First-principles data

* InAlVF6 [P312], (2-1-14) surface, ending in F over InAlVF4: r2SCAN+U surface formation energy 0.39 J/m²
* Ru4Si3(100) [Pnma], outermost layer Ru (out of Ru3Si), subsurface Ru (out of Ru3Si), Si, half a plane of Ru2Si2, Ru2Si (out of Ru3Si), Ru2Si (out of Ru3Si) and Si: r²SCAN surface formation energy 2.52 J/m²
* Fe2Co3Ni2(112) [C2/m], outermost layer Fe2Co3Ni2, subsurface Fe2Co3Ni2: r²SCAN surface formation energy 2.29 J/m²
* Ba2SnTe5(010) [Pnma], outermost layer half a plane of SnTe, subsurface Te: r2SCAN+rVV10 surface formation energy 0.65 J/m²
* C12H10O2PbS2(101) [P21/c], outermost layer H, subsurface half a plane of H4C2O2, 2 C and H: r2SCAN+rVV10 surface formation energy 0.23 J/m²
* Sr3ZnPtO6(11-20) [R-3c], outermost layer 2 Sr, subsurface 2 O: r²SCAN surface formation energy 1.04 J/m²
* IrGe2(010) [C2/m], outermost layer IrGe2, subsurface IrGe2: r²SCAN surface formation energy 1.47 J/m²
* Tl2Cu2Hf3Se8 [C2/m], (001) surface, ending in Se over Hf and Se: r2SCAN+rVV10 surface formation energy 0.60 J/m²